First-principles data

C₆H₈N₂ (P2₁/c, monoclinic) | r2SCAN+D3(BJ) (remark: without LO-TO splitting) | highest phonon wavenumber at q = 0 (without LO–TO splitting) 3141 1/cm
ZnBaO₂ (P3₁21, trigonal) | mBJ | electron band mass 0.46 m0
Zn₄CuAu (C2/m, monoclinic) | r2SCAN meta-GGA | average Au-site bond length (12 nearest neighbors) 2.742 angstrom
GaSeTe (P1, triclinic) | DFT (PBEsol) | ρ 5.800 g/cm^3 | mean nearest-neighbor separation 2.502 angstrom | a-axis length 3.999 angstrom | lattice parameter b 6.080 angstrom | c-axis lattice parameter 6.916 angstrom | average first-shell bond length around the Te site 2.657 angstrom
ordered NaBr₀.₅I₀.₅ (P4/mmm, tetragonal) | PBEsol+D3 | elastic tensor component C33 52.07 GPa | elastic tensor component C44 7.97 GPa | νH 0.275 | polycrystalline P-wave velocity 3.262 km s⁻¹ | isotropic aggregate VS 1.816 km s⁻¹ | Debye temperature derived from elastic moduli 197.4 K
TaF3Br (C2/m) | HSE06+D3(BJ) | calculated band-gap energy 2.92 eV
Si₂H₇NS (Cc, monoclinic), biaxial ε∥ = +0.75%, (001) plane | DD-r2SCANH | calculated smallest direct gap 5.257 eV
GeF₄ (I-43m, cubic), at 2 GPa | rev-vdW-DF2 | median energy of optical excitations 12.70 eV
Be₂HgMgCd₄Te₈ (Imm2, orthorhombic) | r2SCAN meta-GGA | volume 31.7 Å^3/atom
ReNb₂ZrS₈ (P3m1, trigonal) | rev-vdW-DF2 | density of states within about 0.4 eV of the Fermi energy 0.605 states/eV per atom
NaCl₃ (R-3m, rhombohedral), under uniaxial strain of +1% in the [1-100] direction, other dimensions fixed | DFT (PBEsol) | calculated band-gap energy 2.20 eV
PtZn2Ag2 (Cm) | r2SCAN meta-GGA | volume 15.3 Å^3/atom